Calculated properties

compound  case  method  remark  result
low-density non-crystalline InGaZnO4 (mass density 4.75 g/cm³)  In atom (bonded to 5 O and 1 H; to 5 O without the defect; 2.04 Å from the defect) at an O vacancy holding one H (charge +1; as H on metal; the missing O was bonded to 2 In, 1 Ga and 1 Zn; nearest metals Ga at 2.0 Å, In at 2.0 Å, In at 2.5 Å, Zn at 2.8 Å and Zn at 3.5 Å)  HSE06 on r2SCAN geometries  such values missed their lab check, which had only other elements; a learned potential made the glass  indium-115 quadrupolar coupling C_Q 350 MHz
In2O3 in the amorphous state  In atom (bonded to 5 O; 2.85 Å from the defect) at an O vacancy holding two H (charge +2; as one H on metal and a hydroxyl; the missing O was bonded to 4 In; nearest metals In at 2.0 Å, In at 2.1 Å, In at 2.7 Å, In at 2.8 Å and In at 3.8 Å)  DFT-r2SCAN  such values missed their lab check, which had only other elements; a learned potential made the glass  indium-115 quadrupolar coupling C_Q 277 MHz; quadrupolar asymmetry 0.69
amorphous In-Ga-Zn oxide (In:Ga:Zn = 4:1:1)  In atom (bonded to 5 O and 1 H; to 6 O without the defect; 2.07 Å from the defect) at an O vacancy holding one H (charge -1; as H on metal; the missing O was bonded to 3 In and 1 Zn; nearest metals Zn at 1.6 Å, In at 2.1 Å, In at 2.2 Å, In at 3.6 Å and In at 3.7 Å)  HSE06 on r2SCAN geometries  such values missed their lab check, which had only other elements; a learned potential made the glass; it may ionize in a larger cell; metals trap two of the electrons, and in HSE06 such forms are almost never as stable as charge +1; includes a lasting rearrangement of the glass  indium-115 quadrupolar coupling C_Q -141 MHz
amorphous indium gallium zinc oxide with an atomic ratio of In:Ga:Zn = 2:1:1  In atom (bonded to 6 O at 2.11 to 2.62 Å), defect-free, quenched sample 6  HSE06 on r2SCAN geometries  such values missed their lab check, which had only other elements; a learned potential made the glass  indium-115 quadrupolar coupling C_Q 338 MHz